Computed values

crystal & symmetry & system & method & remark & result \\
\hline
Ga$_4$PAs$_3$ & Pm, #6 & neutral antisite As on the P sublattice (AsP) (site 2 of 2), 32-atom cell, from the pure elements & PET-OMAD-S (machine-learned potential) & - & defect formation energy 0.16 eV \\
CrAl$_{12}$ (001) surface & Im$\bar{3}$, #204 & 7.5 Å film & rVV10 & doubtful & degree of spin polarisation around E$_F$ -13.79 % \\
Sr$_2$Zn$_3$O$_5$ (010) surface & Immm, #71 & 4.2 Å film & HSE06 hybrid DFT & - & calculated bandgap energy 3.21 eV \\
YMoN$_3$ (001) surface & C2/c, #15 & 5.8 Å film & N12 & doubtful: it includes the strain energy of another functional's geometry & surface energy γ 1.17 J/m^2 \\